Q: What does PBE+D3(BJ) give for Li3Ag (Fm-3m) (+0.8% isotropic strain within the (001) plane)?
A: The electronic density of states near the Fermi level (within about 0.2 eV) is 0.367 states/eV per atom, the Fermi velocity averaged over the Fermi surface is 7.501 10⁵ m/s, the ΔE vs. the undeformed cell is 0.116 meV per atom and the mean biaxial stress (tension positive) is 0.095 GPa.

Q: What does WC give for Au (gold) (Im-3m) (remark: doubtful)?
A: The electronic density of states near the Fermi level (within about 0.2 eV) is 0.282 states/eV per atom.

Task: estimate the LAK result for TaAl3 (tantalum trialuminide) (Cmmm).
Answer: electronic density of states near the Fermi level (within about 0.2 eV) 0.443 states/eV per atom and Fermi velocity averaged over the Fermi surface 5.973 10⁵ m/s

Q: What does PBEsol give for RuRhAl (Pmmm)?
A: The electronic density of states near the Fermi level (within about 0.2 eV) is 1.261 states/eV per atom, the Fermi velocity averaged over the Fermi surface is 3.043 10⁵ m/s, the spin polarisation near the Fermi level is -2.53 % and the maximum atom-resolved spin moment is 0.417 μB.

Q: What does PBEsol give for WS (P-6m2) (on the lattice of NbS)?
A: The electronic density of states near the Fermi level (within about 0.2 eV) is 0.848 states/eV per atom and the Fermi velocity averaged over the Fermi surface is 5.540 10⁵ m/s.

Task: estimate the PBE result for CoNi2Si6 (I4/mmm) (P = 3 GPa).
Answer: electronic density of states near the Fermi level (within about 0.2 eV) 0.142 states/eV per atom

Q: What does LDA give for a sheet of SnMoSe4?
A: The electronic density of states near the Fermi level (within about 0.2 eV) is 0.323 states/eV per atom.

Task: estimate the PBE result for ordered Hf0.25Zr0.75N (Pm-3m).
Answer: electronic density of states near the Fermi level (within about 0.2 eV) 0.333 states/eV per atom

Task: estimate the PBE result for Pt3PdGeSi3 (Pm).
Answer: electronic density of states near the Fermi level (within about 0.2 eV) 0.234 states/eV per atom

Q: What does LDA give for Zr3InN4 (Pm-3m)?
A: The electronic density of states near the Fermi level (within about 0.2 eV) is 0.301 states/eV per atom.

Task: estimate the PBEsol result for Ni3Cu3Sn2 (Pmm2) (+1% biaxial strain in the (100) plane).
Answer: electronic density of states near the Fermi level (within about 0.2 eV) 0.519 states/eV per atom, ΔE vs. the undeformed cell 1.702 meV per atom and mean biaxial stress (tension positive) 2.226 GPa

Task: estimate the PBE result for Pt6ZnIn (P4/mmm).
Answer: electronic density of states near the Fermi level (within about 0.2 eV) 0.854 states/eV per atom